Calculated properties

thermal ALD of molybdenum films on Mo(111) from MoO2I2, with H2 as the second reactant, doses: 10 Pa for 2 s then 100 Pa for 10 s, with 5 s purges / a mean-field microkinetic model on rev-vdW-DF2 (worse than guessing on published processes) (remark: this model missed its lab check; a real surface may go on oxidising; no growth of Mo, with solid MoO2 favoured; that may be false, as this functional puts deposition too far uphill) / net Mo loading per cycle at T = 100 °C: 0.00 atoms/nm² / net Mo loading per cycle at T = 200 °C: 0.00 atoms/nm²
thermal atomic layer deposition of MoSi2 from MoBr4 followed by SiH2I2 on the Mo/Si-terminated (110) surface of tetragonal MoSi2, doses: 10 Pa for 2 s then 100 Pa for 10 s, with 5 s purges / a mean-field microkinetic model on RPBE//rev-vdW-DF2 (worse than guessing on published processes) (remark: this model missed its lab check; growth from the precursor alone may be false; some by-products' volatility is assumed; no growth of MoSi2; that may be false, as this functional puts deposition too far uphill) / net Mo loading per cycle at T = 100 °C: 0.00 atoms/nm² / net Si loading per cycle at T = 100 °C: 0.00 atoms/nm²